Computed values

Task: estimate the optB88-vdW//rev-vdW-DF2 result for the step in which adsorbed CCCHCHO and adsorbed O react to give adsorbed CCCHCO and adsorbed OH on Rh(100) (remark: not checked against measurements).
Answer: reaction energy (each species adsorbed separately) -0.01 eV